Computed values

rock-salt AgBr in Fm-3m / PBEsol+D3(BJ) / bulk modulus 61 GPa [expt.: bulk modulus 40.5 GPa]
tungsten zirconium sulfide WZrS₄ in P3̄m1 / PBE+D3(BJ) / bulk modulus 53 GPa
HgSiN₂ in R3m / PET-OMAD-S (machine-learned potential) / bulk modulus 159 GPa
ZrC in F-43m, on the lattice of SnC / PBEsol / bulk modulus 157 GPa [expt.: unstrained ZrC (Fm-3m): bulk modulus 220 GPa (single crystal, 298 K)]